DFT results

Task: estimate the DFT (PBEsol) result for a Rh-on-Mg substitution (site 1 of 2) in Mg2 O4 Si1 (P-3m1) (sublattice concentration 1/12).
Answer: total spin magnetic moment of the cell 0.999 Bohr magnetons and maximum local spin moment 0.805 Bohr magnetons

Q: What does DFT (r2SCAN) give for Se substituting for As in KLi2As (R-3m) (1 in 16) (remark: doubtful)?
A: The total spin magnetic moment of the cell is 0.000 Bohr magnetons and the maximum local spin moment is 0.000 Bohr magnetons.

Q: What does DFT (r2SCAN) give for an O-on-F substitution in F6 Mo1 Ra1 (R-3m) (sublattice concentration 1/18)?
A: The total spin magnetic moment of the cell is 5 Bohr magnetons and the maximum local spin moment is 1.251 Bohr magnetons.

Q: What does DFT (PBEsol) give for a Ge-on-B substitution (site 2 of 2) in B4 Ba5 F2 O10 (C2/c) (sublattice concentration 1/8)?
A: The total spin magnetic moment of the cell is 1 Bohr magnetons and the maximum local spin moment is 0.146 Bohr magnetons.

Task: estimate the DFT (PBEsol) result for a C-on-N substitution (site 4 of 4) in ordered MgSn0.5Si0.5N2 (P21) (sublattice concentration 1/16).
Answer: total spin magnetic moment of the cell 1 Bohr magnetons and maximum local spin moment 0.397 Bohr magnetons

Q: What does DFT (PBEsol) give for a Ni-on-vanadium substitution in scheelite-type YVO4 (25% Ni doping) (remark: doubtful: two programs disagree under PBEsol)?
A: The total spin magnetic moment of the cell is 5 Bohr magnetons and the maximum local spin moment is 2.050 Bohr magnetons.

Task: estimate the DFT (PBEsol) result for a neutral Si interstitial in SnSi4 (Imma) (50-atom cell) (remark: doubtful: it relaxed to a cell whose proportions differ from the given one's by over 8%).
Answer: total spin magnetic moment of the cell 0.229 Bohr magnetons and maximum local spin moment 0.039 Bohr magnetons

Task: estimate the r²SCAN+rVV10 result for a neutral Sb antisite on the Fe site in Ca3 Fe3 O14 Sb1 Si2 (P321) (calculated in a cell of 46 atoms) (remark: not the ground state).
Answer: total spin magnetic moment of the cell 23 Bohr magnetons and maximum local spin moment 3.806 Bohr magnetons

Q: What does HSEsol give for a neutral N interstitial defect in Cu2 Ni1 Pd3 (P4/mmm) (calculated in a cell of 24 atoms)?
A: The total spin magnetic moment of the cell is 2.753 Bohr magnetons and the maximum local spin moment is 1.290 Bohr magnetons.

Task: estimate the DFT (PBEsol) result for a Na-on-Ca substitution in pyrochlore Ca2Ta2O7 (sublattice concentration 1/8).
Answer: total spin magnetic moment of the cell 1 Bohr magnetons and maximum local spin moment 0.334 Bohr magnetons

Task: estimate the r²SCAN+D4 result for a neutral Al vacancy (site 4 of 4) in Al4 Ga2 N3 P3 (Cm) (calculated in a cell of 48 atoms) (remark: doubtful).
Answer: total spin magnetic moment of the cell 0.333 Bohr magnetons and maximum local spin moment 0.034 Bohr magnetons

Task: estimate the LAK result for a neutral Zn vacancy in MgBeZn2O4 (I-42m) (40-atom cell).
Answer: total spin magnetic moment of the cell 2 Bohr magnetons and maximum local spin moment 0.308 Bohr magnetons